Computed values

When tetrakis(dimethylamido)molybdenum adsorbed on a full inhibitor layer of acetic acid (bound by AcOH + OH* → C2H3O2* + H2O; 3.4 per nm²), less one molecule per cell, on amorphous SiO₂ surface bearing 4.1 OH groups per nm² (1.45 nm² cell, gas at 10 Pa) is calculated with transition-state theory on rev-vdW-DF2//r2SCAN+rVV10 (remark: not checked against measurements; one patch of a glass that a learned potential made; the slab has a lower form; with estimated vibrations), the log₁₀ of the equilibrium fractional surface coverage of the undissociated molecule at 250 °C, reactions excluded is -13.0.